Computed values

rev-vdW-DF2 gives an adlayer of atomic O on Al-terminated D023-ZrAl3(110) (1.47 nm² of surface per periodic cell) (remark: not checked against measurements; the surface itself rearranges) a mean formation energy per adsorbate (21.1 per nm², against O2(g)) of -4.62 eV and a mean formation energy per adsorbate (21.8 per nm², against O2(g)) of -4.61 eV.
optB88-vdW//rev-vdW-DF2 predicts that CH3CH(CH2)CH3/θ-CuAl2(101) (Al/Cu-terminated) (1.41 nm² of surface per periodic cell) (remark: not checked against measurements; at best metastable in rev-vdW-DF2; may be far too high, as forms that rebuild the surface were set aside) has a mean formation energy per adsorbate (7.1 per nm², against CH4(g) and H2(g)) of 3.98 eV.
RPBE//rev-vdW-DF2 predicts that η2-CuAl(001) (Al/Cu-terminated, axes b < c < a) with a NH adlayer (1.23 nm² of surface per periodic cell) (remark: not checked against measurements; the surface itself rearranges) has a mean formation energy per adsorbate (8.1 per nm², against NH3(g) and H2(g)) of -0.25 eV and a mean formation energy per adsorbate (9.7 per nm², against NH3(g) and H2(g)) of -0.21 eV.
r²SCAN+rVV10//rev-vdW-DF2 gives NH adlayer on the Al-terminated Ni2Al3 (10-11) facet (1.21 nm² of surface per periodic cell) (remark: not checked against measurements; the surface itself rearranges) a mean formation energy per adsorbate (6.6 per nm², against NH3(g) and H2(g)) of -1.21 eV, a mean formation energy per adsorbate (8.3 per nm², against NH3(g) and H2(g)) of -1.09 eV, a mean formation energy per adsorbate (10.8 per nm², against NH3(g) and H2(g)) of -1.05 eV, a mean formation energy per adsorbate (12.4 per nm², against NH3(g) and H2(g)) of -0.92 eV and a mean formation energy per adsorbate (13.2 per nm², against NH3(g) and H2(g)) of -0.80 eV.